Simulation summary

Within rev-vdW-DF2, the reaction AlH3(N(CH3)3)* → AlH3* + N(CH3)3* on Al-terminated γ-TiAl(110) precovered with 17.5 Al per nm² (1.37 nm² cell) is found to have a length of the breaking Al-N bond in the transition state of 3.35 Å, a transition-state imaginary-mode wavenumber with immobile slab atoms, sign dropped of 37 cm-1, a net atomic Bader charges summed over the adsorbate in the transition state of -1.20 e and a ZPE correction to Ea,fwd of -0.10 eV. the reaction Al(N(CH3)2)3* → Al(N(CH3)2)2* + N(CH3)2* on Al/Sc-terminated Al3Sc(111) precovered with 3.4 N(CH3)2 per nm² (2.03 nm² cell) was studied in rev-vdW-DF2 (remark: the layer rearranges into a higher form than its reference, and a lower one may exist), where its length of the breaking Al-N bond in the transition state equals 2.71 Å, its transition-state imaginary-mode wavenumber with immobile slab atoms, sign dropped equals 141 cm-1, its net atomic Bader charges summed over the adsorbate in the transition state equals -1.21 e and its ZPE correction to Ea,fwd equals 0.02 eV.